Simulation summary

According to r2SCAN, ScZrN2 (R-3m) has a density of 5.82 g/cm3, an E_compound − E_competing phases of 11 meV atom⁻¹, a cohesive energy per atom of 6.92 eV/atom and a DOS at EF of 0.24 per eV per atom.
At the PBE level, RbSnIO6 (#149) shows a density of 4.40 g/cm3, an E_compound − E_competing phases of 34 meV atom⁻¹ and a cohesive energy per atom of 3.68 eV/atom.
At the r2SCAN level, GdBi2O4Cl (#123) shows a density of 8.23 g/cm3, an E_compound − E_competing phases of -90 meV atom⁻¹ and a cohesive energy per atom of 4.85 eV/atom.
At the r2SCAN level, Na4MgO3 (#2) shows a density of 2.45 g/cm3 and a cohesive energy per atom of 3.52 eV/atom.